Calculated properties

- Mo2TiWS8 in P-6m2, neutral argon interstitial (Ar(i)), 36 atoms/cell: rev-vdW-DF2 average DOS within approximately ±0.4 eV of the Fermi level 0.171 states/eV per atom
- PtSnSSe3 in P3m1: r²SCAN+D3(BJ)-ATM average DOS within approximately ±0.4 eV of the Fermi level 0.134 states/eV per atom
- CdMgSc6C2 in Fm-3m: DFT (PBE) (remark: doubtful) average DOS within approximately ±0.4 eV of the Fermi level 0.962 states/eV per atom
- Si2CGe in P3m1: DFT (r2SCAN) average DOS within approximately ±0.4 eV of the Fermi level 0.171 states/eV per atom
- SnGe5 in Imm2, As substituting for Ge (next to 2 Ge and 2 Sn), under +1.6% of biaxial strain in the (100) plane ({110} on the underlying cubic axes), 10% As: DFT (PBE) average DOS within approximately ±0.4 eV of the Fermi level 0.245 states/eV per atom
- IrRu in C2/m: DFT-LDA average DOS within approximately ±0.4 eV of the Fermi level 0.921 states/eV per atom
- Ag2SrGe2 in I4/mmm: DFT (PBEsol) average DOS within approximately ±0.4 eV of the Fermi level 0.318 states/eV per atom
- Pb3SrLi4N4 in I-42m: vdW-DF-C09 average DOS within approximately ±0.4 eV of the Fermi level 0.251 states/eV per atom
- Si5C3Ge2 in Imm2, substitutional gallium on the silicon site (Ga(Si)) (site 3 of 3), 20% Ga-doped: GFN1-xTB (tight binding) average DOS within approximately ±0.4 eV of the Fermi level 0.134 states/eV per atom
- CuMgO2 in I4_1/amd, neutral hydrogen interstitial (H(i)), 32 atoms/cell: DFT (PBE) average DOS within approximately ±0.4 eV of the Fermi level 0.294 states/eV per atom
- Ge3Sn5 in Cm: DFT (PBEsol) average DOS within approximately ±0.4 eV of the Fermi level 0.095 states/eV per atom
- AgLi in P3m1: PBE+D3(BJ) average DOS within approximately ±0.4 eV of the Fermi level 0.329 states/eV per atom